DFT results

tetragonal Cd5CoLa (space group No. 123) was studied in DFT-r2SCAN (remark: doubtful: the run may have ended in a false, metastable or unconverged electronic or spin state; without LO-TO splitting), where its highest zone-center phonon equals 185 cm⁻¹.

Within DFT (LDA), hexagonal Al3Cu2Y (space group No. 191) (+4.5% [0001]/[11-20] shear strain) is found to have a lowest optical phonon at the zone centre (negative if imaginary) of 129.1 cm⁻¹.